{"formula": "CdGaAlSSe3", "sg": "P1", "xc": "r2SCAN+D3(BJ)", "mean electronic relative permittivity": 5.711, "long-wavelength refractive index (mean over directions)": 2.390}
{"formula": "W2RuPt", "sg": "Pmmm", "xc": "r2SCAN+rVV10", "formation energy [eV/atom]": -0.12}
{"formula": "ordered Zn0.25Hg0.75Te", "sg": "Amm2", "xc": "PET-MAD-S 1.6 (machine-learned potential)", "volume [Å³/atom]": 33.6}
{"formula": "MoP2", "sg": "C2/m", "case": "at 6 GPa", "xc": "DFT (LDA)", "volume [Å³/atom]": 13.8}
{"formula": "Li4Mg3ZnAs4", "sg": "P-43m", "xc": "MN12-L", "mean electron effective mass [m_e]": 0.33}
{"formula": "In3Ga5P2As6", "sg": "R3m", "xc": "r2SCANh+SOC", "volume [Å³/atom]": 24.0}
{"formula": "Ag4HF3", "sg": "Pm-3m", "xc": "AM05", "lowest optical phonon at the zone centre (negative if imaginary) [cm⁻¹]": -267.7, "birefringence (extraordinary less ordinary index)": 0.000}
{"formula": "V2Al", "sg": "Cmcm", "xc": "DFT-HSE06", "formation energy [eV/atom]": -0.24}
{"formula": "ZrSn3SSe7", "sg": "P3m1", "xc": "optB88-vdW", "remark": "without LO-TO splitting", "highest zone-center phonon frequency [cm-1]": 291}
{"formula": "ordered Sn2.5Si0.5Pb2", "sg": "R3m", "xc": "HISS", "calculated band gap [eV]": 0.00}
{"formula": "Ag2Cu2TiTe4", "sg": "I-42m", "case": "+0.75% biaxial strain in the (001) plane", "xc": "DFT-HSE06", "strain normal to the (001) plane [%]": -0.749}
{"formula": "Li2MgCdN2", "sg": "R3m", "case": "at the lattice parameters of Li2MgZnN2", "xc": "DFT (LDA)", "calculated smallest direct gap [eV]": 0.995}